formula; space group; case; functional; remark; relative permittivity ε_r (electronic contribution, averaged over directions); zero-frequency electronic refractive index (directional average)
rhombohedral CdAlAsSe; R3m; -; DFT (PBEsol); doubtful; 8.755; 2.959
orthorhombic RbO₂Cl; Cmcm; -; DFT-LDA; -; 2.838; 1.685
tetragonal Zr₂Pt₂GaSb; I-42d; +1.6% uniaxial strain along [110]; DFT (PBEsol); doubtful; 17.79; 4.218
orthorhombic MgZn₃Se₄; Amm2; -; r2SCAN meta-GGA; -; 5.498; 2.345